Computed values

We ran HSE06 on the Ge_Si defect in alpha-quartz silica [#154] (charge -1, spin 1/2, about C1 symmetry, nucleus: O with 2 Si at 1.61 Å, 3.43 Å from the atom with the most spin) (remark: a lower, rearranged state exists) and found that its Fermi contact hyperfine coupling a_iso of ¹⁷O is -9.90 MHz, its anisotropic ¹⁷O hyperfine coupling constant b (A∥ = a + 2b) is -0.96 MHz, its CQ(¹⁷O) is -5.49 MHz, its EFG asymmetry (Vxx − Vyy)/Vzz is 0.18, its Voronoi atomic spin population ρ is 0.020 electrons and its atomic s spin population ρs (PAW sphere) is 0.001 electrons.